DFT results

At the RPBE//rev-vdW-DF2 level, the reaction CH3OH* → CH2OH* + H* on Ir(111) precovered with 7.8 CO per nm² (1.03 nm² cell) (remark: the layer rearranges into a higher form than its reference, and a lower one may exist) shows a transition-state energy relative to the separately adsorbed products of 0.94 eV, an apparent activation barrier, referenced to the gas-phase reactant of 1.89 eV and a transition-state energy relative to that on the clean surface, both referenced to the gas phase of 1.19 eV.
According to r2SCAN+rVV10//rev-vdW-DF2, the reaction Ti(N(CH3)2)4* → Ti(N(CH3)2)3* + N(CH3)2* on Si-terminated C54-TiSi2(111) precovered with 8.8 Si per nm² (1.82 nm² cell) (remark: the same calculation in rev-vdW-DF2 missed its lab check on clean surfaces' barriers; the surface itself rearranges; the barrier may be far too high, as the path may not begin at the reactant's lowest pose; the search may have missed a lower arrangement of the layer) has a transition-state energy relative to the separately adsorbed products of 1.46 eV.
At the rev-vdW-DF2 level, the reaction AlH(CH3)2* → AlH(CH3)* + CH3* on Al/Co-terminated CoAl(110) precovered with 6.6 Cl per nm² (0.91 nm² cell) (remark: this method missed its lab check on clean surfaces' barriers; a bond is so stretched that an adsorbate may be little more than its pieces; an adsorbed state may be short-lived; the barrier may be too high, as the path starts above the reactants' lowest state; further bonds break past the saddle) shows a transition-state energy relative to the separately adsorbed products of 0.68 eV.
At the r2SCAN+rVV10//rev-vdW-DF2 level, the elementary step SiH$_{3}$Cl* → SiH$_{2}$Cl* + H* on NiSi(111) (Ni/Si termination, CO precoverage 8.6 nm⁻²) (A = 1.16 nm²) (remark: the same calculation in rev-vdW-DF2 missed its lab check on clean surfaces' barriers; the surface itself rearranges; the layer rearranges into a higher form than its reference, and a lower one may exist) shows a transition-state energy relative to the separately adsorbed products of 1.19 eV.